With r²SCAN+rVV10, we obtain for USc2Na2Se6 (C2/m) a hull distance of 22 meV atom⁻¹, an E$_{coh}$ per atom of 4.73 eV atom⁻¹, a density of 5.00 g cm⁻³ and a formation energy with SOC of -1.735 eV atom⁻¹.
With r2SCAN, we obtain for Ba$_{2}$Mg$_{2}$SnSi (P4mm) a volume per atom of 30.8 A^3/atom.
With r2SCAN, we obtain for Ra$_{2}$CmSbO$_{6}$ (Fm$\bar{3}$m) an effective mass of electrons of 0.34 m_0.
Calculations on CaPt$_{2}$SnSi (P4/nmm) with r2SCAN yield an elastic stiffness constant C$_{11}$ of 170 GPa, an elastic stiffness constant C$_{12}$ of 67.6 GPa, an elastic stiffness constant C$_{13}$ of 108 GPa, an elastic stiffness constant C$_{33}$ of 180 GPa, an elastic stiffness constant C$_{44}$ of 38.7 GPa and an elastic stiffness constant C$_{66}$ of 23.6 GPa.
Calculations on La2Pd3Si5 (Ibam) with r2SCAN yield a formation energy of -0.87 eV atom⁻¹.
With r2SCAN, we obtain for Ti2Cr4Zn3C3 (C2/c) a mean Bader charge on titanium atoms of 1.56 e, a mean Bader charge on chromium atoms of 0.90 e, a mean Bader charge on zinc atoms of -0.53 e and a mean Bader charge on carbon atoms of -1.71 e.
Calculations on PbY$_{2}$I$_{2}$ (P$\bar{3}$m1) with r²SCAN+rVV10 yield an I NQCC (absolute value) of 49.9 MHz and a maximum iodine nuclear quadrupole resonance (NQR) frequency of 15.0 MHz.
With r2SCAN, we obtain for SrAu$_{6}$Ge (R$\bar{3}$m) a Bader volume averaged over Sr sites of 19.8 Å³, a Bader volume averaged over Au sites of 23.7 Å³ and a Bader volume averaged over Ge sites of 14.7 Å³.
Calculations on Bi$_{4}$Ta$_{2}$O$_{11}$ (P$\bar{1}$) with r²SCAN shifted to the HSE06 gap+SOC yield a long-wavelength index of refraction of 2.36, an optical permittivity ε$_{opt}$ of 5.57, a RI at 589 nm of 2.46, a long-wavelength birefringence of 0.040, a birefringence at a wavelength of 589 nm of 0.042 and a V-number of 18.
With r²SCAN+U, we obtain for K$_{2}$AgPuCl$_{8}$ (P$\bar{1}$) a Bader volume averaged over K sites of 21.8 Å³, a Bader volume averaged over Ag sites of 21.5 Å³, a Bader volume averaged over Pu sites of 18.1 Å³ and a Bader volume averaged over Cl sites of 34.0 Å³.
Calculations on CsRbAgBi (P21/m) with r²SCAN+rVV10 yield an electric field gradient V$_{zz}$ at Cs of -5.86 ×10²¹ V/m², an EFG asymmetry (Cs) of 0.02, a Cs NQCC (absolute value) of 0.486 MHz, a maximum cesium nuclear quadrupole resonance (NQR) frequency of 0.104 MHz, an electric field gradient V$_{zz}$ at Rb of 1.46 ×10²¹ V/m² and an EFG asymmetry (Rb) of 0.25.
Calculations on ScTiPt$_{2}$ (Pmma) with r2SCAN yield a Ti NQCC (absolute value) of 4.09 MHz and a maximum titanium nuclear quadrupole resonance (NQR) frequency of 0.874 MHz.
Calculations on Yb2Cu(SO4)2(TeO3)2 (P-1) with r²SCAN+U yield a net spin moment of 0.00 μB/atom.
Calculations on Rb$_{2}$NpCl$_{4}$F$_{2}$ (C2/m) with r²SCAN+U yield a minimum neptunium–fluorine bond distance d$_{min}$ of 2.10 Å, a minimum neptunium–chlorine bond distance d$_{min}$ of 2.66 Å and a minimum rubidium–fluorine bond distance d$_{min}$ of 2.86 Å.
With r²SCAN+rVV10, we obtain for C$_{6}$H$_{9}$ClN$_{2}$O$_{2}$ (C2/c) an n-type DOS effective mass of 4.6 m_0, a 300 K effective density of conduction-band states N$_{C}$ of 2.5e+20 per cm³, an energy separation to the next conduction band of 0.02 eV, a hole effective mass of 6.6 m_0, a hole density-of-states effective mass of 10 m_0 and an effective DOS N$_{v}$ (T = 300 K) of 8.2e+20 per cm³.
Calculations on BaIr (P6$_{3}$/mmc) with r²SCAN+rVV10 yield a net magnetization of 0.14 T and a Fermi-level spin polarization of -26 %.